DFT results

When an In atom (with a share of the trapped electrons; neighbours O at 2.11, 2.23, 2.24, 2.25 and 2.41 Å; nearest metal In at 2.93 Å; 1.97 Å from the defect) at an O vacancy (charge 0; the missing O was bonded to 2 In and 1 Ga; nearest metals In at 1.5 Å, In at 2.0 Å, Ga at 2.1 Å, Ga at 3.2 Å and Zn at 3.4 Å) in amorphous InGaZnO_x (In/Ga/Zn molar ratio 2/1/2) is calculated with r2SCAN (remark: such values missed their lab check, which had only other elements; a learned potential made the glass), the quadrupole coupling C_Q of ¹¹⁵In is 204 MHz and the field-gradient asymmetry η is 0.46. When magnesium impurity at the Σ5 (210)[001] symmetric tilt boundary in fcc aluminum (occupying Al lattice sites, 2.8 solutes per nm²) is calculated with PBEsol + Landauer transport (remark: the same calculation in r2SCAN missed its lab check on pure metals' clean boundaries; may not be converged), the specific resistance added to the clean boundary's is 0.108 fΩ m², the specific resistance is 0.494 fΩ m², the mean electron reflection probability is 42.4 % and the Landauer conductance per area is 0.8592 ×10¹⁵ S/m². When a Ti atom (in C6H18N3Ti; bonded to 3 N, and to Si of the surface) of the adsorbed product of the step Ti(NMe2)4 → Ti(NMe2)3* + NMe2* on bare Si(100), with buckled dimers (p(2×2)) (coverage 0.85 per nm²) is calculated with HSE06 ΔSCF on r2SCAN+rVV10 geometries (remark: not checked against measurements; the product may have lower forms; less sure, as electrons probably drifted into a level that the hole pulls down; less sure for a transition metal in a compound), the core-level Ti 2p3/2 binding-energy shift (relative to Ti bonded to 4 N in gaseous Ti(NMe2)4) is -0.07 eV. We ran r2SCAN+rVV10//rev-vdW-DF2 on the reaction Ir(CH2CHCHCH2)(Cp)* → Ir(cyclo[CCHCHCHCH])(CH2CHCHCH2)* + H* on Ir(100) (remark: this method puts whole depositions too far uphill; an adsorbate's ring lies on the surface, and has nearly left its metal) and found that its reaction energy (each species adsorbed separately) is -4.60 eV. We ran r2SCAN on the Cu-F complex (substitutional Cu and off-center substitutional F on two Ru sites) in ruthenium (Ru) [P63/mmc] (96-site cell, d_pair = 2.23 Å, site-to-site distance 2.65 Å, 2 host neighbors in common, CN(F–Ru) = 2) and found that its change in the relaxation volume on pairing is -0.2 Å³, its largest displacement of a host atom is 0.05 Å, its Bader charge of Cu is 0.16 e, its shortest Cu-Ru distance is 2.59 Å, its displacement of Cu off the lattice site is 0.13 Å and its Bader charge of F is -0.70 e. We ran r2SCAN on r2SCAN+rVV10 geometries on an O atom (in C5H7O2; bonded to C, and to 2 La of the surface) of reacted acetylacetone (enol) (split into C5H7O2 (on La) and H (on O)) on hydroxylated hexagonal La2O3(0001) (10.0 OH/nm²) (surface coverage 0.83 nm⁻²) (remark: one of several forms of this termination; the surface is metastable, as it has a lower form; other products may be lower) and found that its Bader charge of O (ground state) is -1.27 e. We ran HSE06 on r2SCAN geometries on an O atom (neighbours Ga at 1.90 Å (which has 5 O), Ga at 1.90 Å (4 O), In at 2.09 Å (4 O); 4.33 Å from the defect) at an O vacancy holding one H (charge 0; as H on metal; the missing O was bonded to 1 In and 3 Zn; nearest metals Zn at 2.0 Å, Zn at 2.0 Å, In at 2.2 Å, Zn at 2.8 Å and In at 3.0 Å) in amorphous InGaZnO_x (In/Ga/Zn molar ratio 3/1/1) (remark: not checked against measurements; a learned potential made the glass; it may ionize in a larger cell; this form is never the stable one in HSE06) and found that its isotropic ¹⁷O hyperfine coupling is -75.7 MHz, its principal ¹⁷O hyperfine value (smallest in size) is -67.7 MHz, its principal ¹⁷O hyperfine value (middle in size) is -68.3 MHz and its principal ¹⁷O hyperfine value (largest in size) is -91.2 MHz. When C on O's site near the interface of amorphous SiO2 on amorphous InGaZnO4 (6.7 Å into the amorphous InGaZnO4 from interface 2) is calculated with r2SCAN (remark: one site in one model; shallow levels aren't counted; includes a wider rearrangement of the stack; its depth differs with its charge), the stable charge across the gap of amorphous InGaZnO4 is 6 e.